First-principles data

PBE+D3 predicts that the (010) surface of Ga2Al3P2As3 (Cm) (7.9 Å film) has an IP of 5.37 eV.

DFT (PBEsol) gives the (11-20) surface of NaTaO3 (R3c) (5.5 Å film) an IP of 5.76 eV.

DFT (PBEsol) gives the (010) surface of TlBS3 (P21/c) (5.9 Å film) an IP of 4.76 eV.

r2SCAN meta-GGA gives a neutral V_{O} center (site 3 of 3) in a sheet of H2Al2SO3 (32-atom host supercell) (remark: doubtful) an IP of 3.12 eV.